Calculated properties

compound  case  method  remark  result
bare Cu(111) slab  reaction C2H3O2* + NH3 → AcOH + NH2* at a full inhibitor layer of acetic acid (bound by AcOH → C2H3O2* + ½ H2; 6.7 per nm²), surface cell area 1.48 nm²  optB88-vdW//r²SCAN+rVV10  r2SCAN+rVV10 missed its lab check on layers' densities and losses; includes a rearrangement of the surface; other bonds change too  activation energy from the adsorbed state 0.75 eV
bare Ru(0001) slab  reaction benzotriazole → C6H4N3* + H* (by C-H scission), surface cell area 1.01 nm²  rev-vdW-DF2//r²SCAN+rVV10  r2SCAN+rVV10 missed its lab check on barriers  activation energy from the adsorbed state 0.93 eV; E$_{TS}$ relative to the separated reactants -1.79 eV
amorphous HfO$_2$ film surface with an areal OH density of 6.7/nm²  reaction MoO2Cl2 → MoO2Cl* + Cl*, surface cell area 1.19 nm²  HSE06-D3(BJ)//r²SCAN+rVV10  r2SCAN+rVV10 missed its lab check on barriers; a higher saddle may lie on the way; one patch of a glass that a learned potential made; other bonds change too; the saddle may be that of another motion  activation energy from the adsorbed state 0.03 eV; E$_{TS}$ relative to the separated reactants -1.84 eV
single-silanol-terminated (101) surface of α-cristobalite SiO$_2$ with a hydroxyl density of 4.9 nm⁻²  etch step (*O)GeF3 + HF(g) → *OH + GeF4(g) (HF breaking the last Ge-O back bond; once the site has reacted with 2 HF; Ge in place of the reacting Si atom; the site also has a dative bond to *OH), cell area 1.63 nm²  rev-vdW-DF2//r²SCAN+rVV10  r2SCAN+rVV10 missed its lab check on barriers; the reference surface relaxed to a lower form; the saddle covers only part of the step  activation barrier relative to the adsorbed reactants 0.81 eV; TS energy relative to isolated reactants 0.31 eV; overall activation energy (maximum energy rise from any state to any later state, desorption included) 0.81 eV